We ran harmonic transition-state theory on RPBE//rev-vdW-DF2 on the reaction HCHO* → CH2* + O* on Ru(10-15) and found that its log10(kf/s⁻¹) at 200 °C is 2.4, its log10(kf/s⁻¹) at 300 °C is 4.2, its log10(kf/s⁻¹) at 400 °C is 5.4, its log₁₀(k_−1/s⁻¹), reverse step, per site with θ = 1 for each reacting adsorbate, T = 300 °C is -3.1 and its log10 of the reactive sticking coefficient at 300 °C is -2.4.